Computed values

| Crystal | Case | Functional | Remark | Result |
|---|---|---|---|---|
| α-Al2O3 | nearest-neighbor Y_Al–La_Al pair, charge +1, spin 1/2, about C1 symmetry, nucleus: O with 4 Al at 1.82 to 1.98 Å, 2.76 Å from the atom with the most spin | r²SCAN on HSE06 geometries | - | ¹⁷O CQ 2.17 MHz; integrated spin magnetization in the atom's Voronoi volume 0.023 electrons |
| m-HfO2 | nearest-neighbor O_i–Ti_Hf pair, charge +1, spin 1/2, about C1 symmetry, nucleus: O with 2 Hf at 2.05 to 2.07 Å and 1 Ti at 2.08 Å, 3.19 Å from the atom with the most spin | PBEsol on HSE06 geometries | the sign means little, as η is near 1 | ¹⁷O CQ 1.57 MHz |